Calculated properties

Task: estimate the hybrid DFT (HSE06) result for the (10-10) surface of MgYRh in P-62m (18.8 Å film).
Answer: computed E_gap 0.00 eV

Task: estimate the PET-OMat-S (machine-learned potential) result for the (11-20) hexagonal AuTa4C2As surface in P-6m2, hexagonal (thickness t = 6.5 Å).
Answer: surface energy γ 2.20 J m⁻²

Task: estimate the SevenNet-l3i5 (machine-learned potential) result for substitutional vanadium on the Ta site in tetragonal Al4Co2TaTi in P4mm, tetragonal (1 in every 4 substituted).
Answer: substitutional energy 0.46 eV

Task: estimate the HSE12s result for triclinic CdZnZr4O in P-1, triclinic.
Answer: density of states within about 0.4 eV of the Fermi energy 0.610 states/eV per atom and ΔE_mix vs. C2/m Zr4Zn2O and C2/m Zr4Cd2O 14.64 meV per atom

Q: What does DFT (LDA) give for substitutional Cl on the F site (Cl_F) in rhombohedral MoRaF6 in R-3m, rhombohedral (1 in every 18 substituted)?
A: The net spin magnetisation per cell is 6.001 μ_B and the maximum local spin moment is 1.691 μ_B.

Q: What does DFT (r2SCAN) give for a neutral Mo vacancy (V_Mo) in tetragonal Mo2LaRbO8 in P4/nnc, tetragonal (24 atoms per supercell, pure elements as reference)?
A: The E_f is 12.11 eV.

Task: estimate the HISS result for the (11-20) hexagonal CaBaS2 surface in P63/mmc, hexagonal (thickness t = 6.2 Å).
Answer: ionization potential (IP) 4.62 eV

Q: What does MACE-MPA-0 (machine-learned potential) give for PbSb2O6 in P-31m?
A: The elastic stiffness c44 is 34.21 GPa, the Poisson's ratio (Voigt–Reuss–Hill average) is 0.289, the longitudinal acoustic velocity (polycrystalline average) is 4.698 km/s, the isotropic aggregate V_S is 2.561 km/s and the Debye temperature Θ_D from the average sound velocity is 342.6 K.

Task: estimate the hybrid DFT (HSE06) result for a neutral Si vacancy (site 2 of 3) in Si6CGe5 in P1 (36-atom cell, from the pure elements) (remark: doubtful: it includes the strain energy of another functional's geometry).
Answer: E_f 3.05 eV

Task: estimate the DFT-PBEsol result for a neutral Sb vacancy (V_Sb) in tetragonal SnAuSb2 in I-42d, tetragonal (32 atoms per supercell, pure elements as reference).
Answer: E_f 1.43 eV

Task: estimate the hybrid DFT (HSE06) result for substitutional Hf on the Zr site (Hf_Zr) in cubic V4NbZr in F-43m, cubic (1 in every 4 substituted).
Answer: density of states within about 0.4 eV of the Fermi energy 1.224 states/eV per atom

Task: estimate the r²SCAN+SOC result for rhombohedral Pd20Te7 in R-3, rhombohedral (remark: doubtful: it includes the strain energy of another functional's geometry).
Answer: formation energy per atom -0.28 eV atom⁻¹

Q: What does hybrid DFT (HSE06) give for Zr2InAl in Pmmm?
A: The density of states within about 0.2 eV of the Fermi energy is 0.467 states/eV per atom and the mean magnitude of the group velocity on the Fermi surface is 6.216 10⁵ m/s.

Task: estimate the rev-vdW-DF2 result for the (110) surface of Sc3Se2S2 in C2/m (3.5 Å film) (remark: doubtful: a missing or small moment may come from starting with too little spin, or none).
Answer: density of states within about 0.2 eV of the Fermi energy 0.811 states/eV per atom

Q: What does DFT (r2SCAN) give for substitutional Zn on the Cu site (Zn_Cu) (4-fold site) in cubic Cu7SrO12 in Im-3, cubic (1 in every 14 substituted)?
A: The density of states within about 0.4 eV of the Fermi energy is 0.419 states/eV per atom.

Q: What does PET-OMat-S+D3(BJ) (machine-learned potential) give for a neutral Pb vacancy (V_Pb) (site 1 of 2) in rhombohedral Pb2AlNaO6 in R3, rhombohedral (40 atoms per supercell, pure elements as reference)?
A: The E_f is 7.85 eV.

Q: What does r²SCANh give for triclinic SnCoCu4SiS7 in P1, triclinic (remark: not the ground state)?
A: The computed E_gap is 1.32 eV.

Q: What does DFT (r2SCAN) give for a neutral Ta vacancy (V_Ta) (13-fold site) in tetragonal CrTa3 in P4/mmm, tetragonal (32-site supercell)?
A: The mean outward displacement of first-shell atoms from the defect site is -0.035 angstrom and the largest atomic shift in the host crystal is 0.152 angstrom.

Q: What does hybrid DFT (HSE06) give for monoclinic Ni7IrGeSi7 in Pm, monoclinic?
A: The density of states within about 0.4 eV of the Fermi energy is 0.199 states/eV per atom.

Q: What does r²SCAN+SOC give for neutral In on the Ga site (In_Ga) (site 5 of 5) in monoclinic Ga5In3P8 in Cm, monoclinic (48 atoms per supercell, pure elements as reference) (remark: doubtful: it includes the strain energy of another functional's geometry)?
A: The E_f is 0.23 eV.

Q: What does DFT (r2SCAN) give for a neutral In vacancy (12-fold site) in Ca3In4Ge2 in P31m (27-atom cell, from the pure elements)?
A: The E_f is 0.32 eV.

Task: estimate the r²SCAN+D3(BJ) result for the (10-10) surface of ScNb2B6 in P6/mmm (13.9 Å film).
Answer: density of states within about 0.2 eV of the Fermi energy 0.195 states/eV per atom

Q: What does hybrid DFT (HSE06) give for ThCr2Si2-type Co2RbSe2 (remark: doubtful: it includes the strain energy of another functional's geometry)?
A: The formation energy per atom is -0.83 eV atom⁻¹.

Q: What does N12 give for Br substituting for Te (next to 2 Cu and 2 Zr) in Cu2ZrTe3 in C2/m (1 in 12) (remark: doubtful: it includes the strain energy of another functional's geometry)?
A: The substitutional energy is 0.13 eV.